DFT results

Formula  Case  Method  Remark  Minimum adsorbate–surface C–Co distance [Å]  Minimum adsorbate–surface C–Al distance [Å]  Carbon–nitrogen bond length in the adsorbate [Å]
CN on Al/Co-terminated CoAl(110) with 6.6 preadsorbed Al(CH3) per nm²  0.91 nm² surface supercell  rev-vdW-DF2  the program warned about an electronic state  1.82  2.28  1.21